Calculated properties

Task: estimate the HSE06 + transition-state theory with a kT/h prefactor result for a Si dangling bond (backed by two Si and one Ge, a centre of the Pb family) near the interface of SiO2 on strained Si0.5Ge0.5(001), lattice-matched in-plane to Si (0.9 Å into the Si0.5Ge0.5 from interface 1, total charge 0, reaction: Si-H → bare Si + H in a nearby bond) (remark: one path at one site in one model; more than one step, with one saddle converged; the products have a lower arrangement; this method missed its lab check).
Answer: log10 k_−1 (k_−1 in s⁻¹, reverse step, ZPE-corrected) at 125 °C 6.1 and log10 k_−1 (k_−1 in s⁻¹, reverse step, ZPE-corrected) at 400 °C 9.1

Q: What does HISS + transition-state theory with a kT/h prefactor give for an ordinary near-interfacial Si–Si bond in a SiO2-on-Si0.75Ge0.25(001) stack (Si0.75Ge0.25 strained to a∥ = a_Si) (1.6 Å into the Si0.75Ge0.25 from interface 1, total charge 0, reaction: Si-Si + H2S → Si-SH + H-Si) (remark: one path at one site in one model; an end point may not be fully relaxed; more than one step, with one saddle converged; the products have a lower arrangement; not checked against measurements)?
A: The log10 k_−1 (k_−1 in s⁻¹, reverse step, ZPE-corrected) at 125 °C is -1.6 and the log10 k_−1 (k_−1 in s⁻¹, reverse step, ZPE-corrected) at 400 °C is 4.6.

Task: estimate the r2SCAN + transition-state theory with a kT/h prefactor result for a Si dangling bond backed by two O and one Si near the SiO2/Si(111) interface (1.4 Å into the amorphous SiO2 from interface 1, total charge +1, reaction: Si-H → bare Si + H in a nearby bond) (remark: one path at one site in one model; the same calculation in HSE06 missed its lab check).
Answer: log10 k_−1 (k_−1 in s⁻¹, reverse step, ZPE-corrected) at 125 °C 8.7 and log10 k_−1 (k_−1 in s⁻¹, reverse step, ZPE-corrected) at 400 °C 10.6

Task: estimate the RPBE + transition-state theory with a kT/h prefactor result for an O vacancy near the interface of SiO2 with the polar basal-plane faces of 4H-SiC, model 3 (1.9 Å into the amorphous SiO2 from interface 1, the Si face, (0001), of 4H-SiC against SiO2, total charge 0, reaction: Si-Si + H2 → Si-H + H-Si) (remark: one path at one site in one model; not checked against measurements).
Answer: log10 k_−1 (k_−1 in s⁻¹, reverse step, ZPE-corrected) at 125 °C -14.5 and log10 k_−1 (k_−1 in s⁻¹, reverse step, ZPE-corrected) at 400 °C -3.1